{"compound": "(100) Al1 Ga4 P5 surface", "space_group": "No. 44", "system": "5.8 Å thick film", "method": "PBE", "ionization potential (IP) [eV]": 5.5}
{"compound": "(111) L12 PdCu3 surface", "system": "4.3 Å thick film", "method": "PW91", "remark": "doubtful: it includes the strain energy of another functional's geometry", "surface formation energy [J/m2]": 1.3}
{"compound": "(001) orthorhombic cobalt ditelluride surface", "system": "9.8 Å thick film", "method": "PBE", "remark": "doubtful", "N(E) within ~0.2 eV of EF [states/eV per atom]": 0.621}
{"compound": "silver subfluoride (Ag2F)", "space_group": "P-3m1", "system": "(10-10) surface, 5.1 Å film", "method": "PBE", "N(E) within ~0.2 eV of EF [states/eV per atom]": 0.211}
{"compound": "(001) C49 titanium disilicide surface", "space_group": "No. 63", "system": "3.6 Å thick film", "method": "LDA", "N(E) within ~0.2 eV of EF [states/eV per atom]": 0.756}
{"compound": "Fe1 Mo1 P1 Sb1", "space_group": "No. 6", "system": "tungsten incorporated on the molybdenum sublattice (site 2 of 2), 12.5% W doping", "method": "PBE", "lattice constant a [Å]": 6.071, "b lattice parameter [Å]": 3.313, "lattice constant c [Å]": 6.261, "average distance from the impurity site to the 9 nearest atoms [Å]": 2.699, "relative variation of the volume per atom [%]": 0.056}
{"compound": "CsCl-type MgPd", "space_group": "No. 221", "system": "neutral palladium on the magnesium site, 32-atom simulation cell", "method": "r2SCAN", "N(E) within ~0.4 eV of EF [states/eV per atom]": 0.352}
{"compound": "Janus SnSSe", "system": "ultrathin sheet, 1-layer", "method": "rev-vdW-DF2", "remark": "doubtful", "CBM depth below vacuum [eV]": 5.6}
{"compound": "312 MAX phase Ti3C2Ge", "system": "boron incorporated on the carbon sublattice, 25% B doping", "method": "PBEsol", "remark": "doubtful: the average over energy may be far from the value at the Fermi level itself, and can even change the other way", "N(E) within ~0.4 eV of EF [states/eV per atom]": 0.378}
{"compound": "Mo1 S5 Se1 W2", "space_group": "No. 8", "method": "HSEsol", "calculated smallest direct gap [eV]": 2.119}
{"compound": "O8 Si3 Sn1", "space_group": "No. 71", "system": "silver incorporated on the silicon sublattice (6-fold site), 1 of 12 replaced", "method": "PBEsol", "net spin magnetisation per cell [Bohr magnetons]": 1, "largest atomic spin magnetic moment [Bohr magnetons]": 0.383}
{"compound": "Mo3 Pt1 Se4 Te4", "space_group": "No. 6", "method": "vdW-DF", "remark": "doubtful: it includes the strain energy of another functional's geometry", "heat of formation [eV atom⁻¹]": -0.2}
{"compound": "zinc-blende SiGe", "system": "neutral interstitial germanium, 54-atom simulation cell", "method": "HSE06", "remark": "doubtful", "net spin magnetisation per cell [Bohr magnetons]": 2}
{"compound": "Ag5Pb2O6", "space_group": "P-31m", "system": "neutral N interstitial, 26-atom cell", "method": "r2SCAN", "N(E) within ~0.4 eV of EF [states/eV per atom]": 0.141}
{"compound": "(11-20) As2 Ga4 In1 P3 surface", "space_group": "No. 160", "system": "4.0 Å thick film", "method": "PBE", "ionization potential (IP) [eV]": 5.3}
{"compound": "WMoO4", "space_group": "P-6m2", "system": "Bi substituting for W, 1 in 4", "method": "PBE", "remark": "doubtful", "net spin magnetisation per cell [Bohr magnetons]": 0.000, "largest atomic spin magnetic moment [Bohr magnetons]": 0.000}
{"compound": "ε-Cu3Sn", "space_group": "Pmmn", "system": "(100) surface, 6.4 Å film", "method": "PBE", "remark": "doubtful: it includes the strain energy of another functional's geometry", "surface formation energy [J/m2]": 0.7}
{"compound": "NbMoSe4", "space_group": "P-6m2", "system": "As substituting for Se (next to 3 Nb), 2.78% As", "method": "PBE+D3(BJ)", "lattice constant a [Å]": 3.365, "lattice constant c [Å]": 12.22, "average distance from the impurity site to the 3 nearest atoms [Å]": 2.577, "relative variation of the volume per atom [%]": -0.420}
{"compound": "WMoPt2", "space_group": "Pmm2", "system": "Pb substituting for Mo, 1 in 8", "method": "PET-OMat-S (machine-learned potential)", "ΔE_sub [eV]": 2.5}
{"compound": "Cd3 S2 Se2 Zn1", "space_group": "No. 156", "system": "neutral missing selenium atom (next to 4 Cd), 32-atom simulation cell", "method": "HSE06@PBE", "calculated maximum gap around the Fermi energy [eV]": 1.738, "calculated occupied-unoccupied gap [eV]": 1.738}
{"compound": "(100) Al2 La1 O6 Sc1 surface", "space_group": "No. 44", "system": "10.7 Å thick film", "method": "r2SCAN", "remark": "doubtful: the cells may differ in a second way, such as a distortion that only some of them made, so their differences needn't come from the stated change", "CBM depth below vacuum [eV]": 1.7}
{"compound": "ScIn2Al3Mg3O12", "space_group": "Cm", "method": "LDA", "remark": "doubtful: it includes the strain energy of another functional's geometry", "heat of formation [eV atom⁻¹]": -3.0}
{"compound": "(001) sodium sulphide surface", "space_group": "No. 62", "system": "16.6 Å thick film", "method": "HSE06@PBE", "ionization potential (IP) [eV]": 4.7}
{"compound": "SrBi3", "space_group": "Pm-3m", "system": "(111) surface, 11.5 Å film", "method": "SevenNet-0 (machine-learned potential)", "surface formation energy [J/m2]": 0.2}
{"compound": "YAl2N3", "space_group": "P-3m1", "method": "PBE", "cell volume per atom [Å³/atom]": 11}
{"compound": "Ga1 In1 Se2", "space_group": "No. 164", "system": "iron incorporated on the gallium sublattice, 25% Fe doping, -1.2% biaxial strain in the (0001) plane", "method": "PBE+D3(BJ)", "average distance from the impurity site to the 4 nearest atoms [Å]": 2.300, "relative variation of the volume per atom [%]": -5.537}
{"compound": "Cr3Ge2", "space_group": "P-6m2", "system": "Si substituting for Ge (3-fold site), 1 in 12", "method": "MACE-MPA-0 (machine-learned potential)", "ΔE_sub [eV]": -0.3}
{"compound": "TiAl", "space_group": "P-6m2", "system": "(11-20) surface, 7.1 Å film", "method": "PBE", "remark": "doubtful: it includes the strain energy of another functional's geometry", "surface formation energy [J/m2]": 1.5}
{"compound": "manganese monoxide", "space_group": "No. 166", "system": "neutral missing manganese atom, 28-atom simulation cell", "method": "PBE", "largest atomic spin magnetic moment [Bohr magnetons]": 4.343}
{"compound": "S2 Se4 Sn3", "system": "ultrathin sheet", "method": "PBEsol", "lattice constant a [Å]": 6.489, "b lattice parameter [Å]": 11.24, "avg. NN distance rNN [Å]": 2.631, "vertical height h between the lowest and highest atoms [Å]": 3.202, "average distance from Se to its 3 nearest neighbors [Å]": 2.700}
{"compound": "Pt2 S2 Se4 Sn1", "space_group": "No. 5", "method": "rev-vdW-DF2", "calculated smallest direct gap [eV]": 0.527}
{"compound": "TiTaO4", "space_group": "I41md", "method": "r2SCAN", "N(E) within ~0.4 eV of EF [states/eV per atom]": 0.205, "spin polarisation of the electronic states near the Fermi level [%]": 78.93, "largest atomic spin magnetic moment [Bohr magnetons]": 0.627}